Simulation summary

Q: What does LAK on r²SCAN geometries give for an O atom (bonded to 3 In; to 3 In and 1 Zn without the defect; 3.77 Å from the defect) at an O vacancy (charge +2; the missing O was bonded to 1 In, 1 Ga and 2 Zn; nearest metals Zn at 2.2 Å, In at 2.5 Å, Ga at 2.7 Å, Zn at 3.0 Å and In at 3.5 Å) in amorphous InGaZnO4 (cooled at 3 K/ps) (remark: such values missed their lab check; a learned potential made the glass; includes a lasting rearrangement of the glass)?
A: The ¹⁷O quadrupolar coupling constant C_Q is 4.95 MHz.